First-principles data

WC run on CaScAu4 (#123), (110) facet, 10.1 Å slab (remark: doubtful: it includes the strain energy of another functional's geometry) finished: specific surface energy = 1.07 J/m2
vdW-DF-cx run on Sc4Ir2Si (#166), (10-11) facet, 15.4 Å slab finished: electronic density of states near the Fermi level (within about 0.2 eV) = 0.632 states/eV per atom
r2SCAN meta-GGA run on RaSrHfSnO6 (#216), Ba on the Ra site (BaRa), on 1 of 4 sublattice sites finished: calculated largest energy gap near the Fermi level = 4.683 eV, calculated HOMO-LUMO energy gap ΔE_HL = 4.683 eV
SOGGA11 run on Sc7NiCl12 (R-3) finished: maximum local spin moment = 0.486 Bohr magnetons
r2SCAN meta-GGA run on CaIrSn3 (I4mm) finished: electronic density of states near the Fermi level (within about 0.2 eV) = 0.360 states/eV per atom
r²SCAN+SOC run on Heusler ScCu2Ga, (110) facet, 4.3 Å slab finished: specific surface energy = 1.42 J/m2
r2SCAN meta-GGA run on Au3Cu5Sn8 (#156), neutral missing Sn atom (VSn) (site 6 of 8), 48 atoms per supercell finished: average outward movement of the atoms coordinating the defect site = -0.022 Å, maximum host-atom displacement Δr_max = 0.100 Å
HISS run on CoPt3Ni3 (#44) finished: calculated electronic band gap = 0.00 eV
GGA-PBEsol run on TaNb3As2P2 (#5), neutral missing As atom (VAs) (site 2 of 2), 32 atoms per supercell finished: electronic density of states near the Fermi level (within about 0.4 eV) = 0.381 states/eV per atom
r2SCAN meta-GGA run on MgZr3Ti2 (#123), neutral missing Ti atom (VTi), 24 atoms per supercell finished: electronic density of states near the Fermi level (within about 0.4 eV) = 1.014 states/eV per atom
r2SCAN meta-GGA run on Ti2Mo2N3 (#139), (100) facet, 6.3 Å slab finished: WF = 3.29 eV
r2SCAN meta-GGA run on Ag3Zn2Al6 (#166), Ga on the Al site (GaAl) (next to 9 Al and 3 Zn), on 1 of 24 sublattice sites finished: lattice parameter along the a axis = 2.894 Å, unit-cell parameter c = 73.02 Å, mean dopant–neighbour distance over the 12 closest atoms = 2.833 Å, change in cell volume per atom = 0.063 %
rVV10 run on NiCl2 (#186), Te on the Cl site (TeCl) (site 2 of 2), on 1 of 16 sublattice sites finished: net spin magnetic moment per cell = 15 Bohr magnetons, maximum local spin moment = 1.487 Bohr magnetons
HSE12s run on ScBi3O6 (#14), (010) facet, 6.2 Å slab finished: electron affinity = 2.89 eV
HSE06 hybrid DFT run on RbSbF3Br (#2), Ge on the Sb site (GeSb), on 1 of 6 sublattice sites finished: calculated largest energy gap near the Fermi level = 2.320 eV, calculated HOMO-LUMO energy gap ΔE_HL = 1.765 eV, net spin magnetic moment per cell = 1 Bohr magnetons
HSE06 hybrid DFT run on Y2TaBiO8 (#119) (remark: doubtful) finished: hole conductivity effective mass (directional harmonic mean) = 2.050 mₑ